DFT results

| Formula | Method | Remark | Result |
|---|---|---|---|
| TiN(100) (Fm3̄m)/ZnAl₂Te₄(100) (I4̄) | r²SCAN+rVV10 | this method failed a lab check: work of separation | work of separation per unit area 0.436 J m-2 |
| KAuO₂(001) (Pmmm)/MoTe₂(0001) (P6₃/mmc), coincidence cell 2 | r²SCAN+rVV10 | - | work of separation per unit area 0.252 J m-2; minimum distance across the interface d_min 3.59 angstrom; interface dipole potential -2.32 eV |
| MnTe(112̄0) (P6₃/mmc)/CdUO₄(010) (Cmmm) | r²SCAN+rVV10 | - | work of separation per unit area 0.687 J m-2; minimum distance across the interface d_min 2.03 angstrom; interface dipole potential 0.0294 eV |
| Pm-3m LaMg(111) on Fddd TiSi2(010) | r²SCAN+rVV10 | - | work of separation per unit area 2.52 J m-2; minimum distance across the interface d_min 2.63 angstrom; CPD -1.89 eV |
| Ir₄Si₅(100) (P2₁/m)/MoO₂(100) (P4₂/mnm), coincidence cell 2 | r²SCAN+rVV10 | - | work of separation per unit area 1.49 J m-2; minimum distance across the interface d_min 1.64 angstrom; CPD -1.57 eV |
| Fd-3m MgCu2(110) on Fm-3m Al(111), fit 3 | r²SCAN+rVV10 | - | work of separation per unit area 2.72 J m-2; minimum distance across the interface d_min 2.35 angstrom; CPD 0.0817 eV |
| Pmmn Ag3Sn(100) on P42/nmc HfO2(101) | r²SCAN+rVV10 | this method failed a lab check: work of separation | work of separation per unit area 0.700 J m-2 |
| LuNiSb(110) (F4̄3m)/Ga₂AsP(112) (P4̄m2) [zincblende (110)] | r²SCAN+rVV10 | - | work of separation per unit area 1.46 J m-2; minimum distance across the interface d_min 2.30 angstrom; interface dipole potential -0.787 eV |
| V(110) (Im3̄m)/InSe(0001) (P6₃/mmc) | r²SCAN+rVV10 | this method failed a lab check: work of separation | work of separation per unit area 2.08 J m-2 |
| Sc₂C(0001) (P3̄m1)/Pt(111) (Fm3̄m), coincidence cell 2 | r²SCAN+rVV10 | - | work of separation per unit area 5.26 J m-2; minimum distance across the interface d_min 2.56 angstrom; CPD -1.67 eV |
| Y₂SiO₅(201̄) (C2/c)/AgTaF₆(110) (P4₂/mcm) | r²SCAN+rVV10 | - | work of separation per unit area 1.04 J m-2; minimum distance across the interface d_min 1.93 angstrom; interface dipole potential -0.967 eV |
| Li(110) (Im3̄m)/Ca₃BiN(110) (Pm3̄m) | r²SCAN+rVV10 | this method failed a lab check: work of separation | work of separation per unit area 1.14 J m-2 |
| I4/mmm Ba2SnO4(001) on R-3m CuGaO2(01-12) | r²SCAN+rVV10 | - | work of separation per unit area 0.872 J m-2; minimum distance across the interface d_min 1.98 angstrom; interface dipole potential -2.52 eV |
| TiGa₃(112) (I4/mmm)/Sr₃SnO(100) (Pm3̄m) | r²SCAN+rVV10 | - | work of separation per unit area 1.66 J m-2; minimum distance across the interface d_min 2.07 angstrom; CPD 1.25 eV |
| Li(110) (Im3̄m)/MgO(100) (Fm3̄m) | r²SCAN+rVV10 | this method failed a lab check: work of separation | work of separation per unit area 0.888 J m-2 |
| MgSiAs₂(110) (I4̄2d)/ZrGeTe₄(010) (Cmc2₁) | r²SCAN+rVV10 | - | work of separation per unit area 0.336 J m-2; minimum distance across the interface d_min 2.77 angstrom; interface dipole potential -0.254 eV |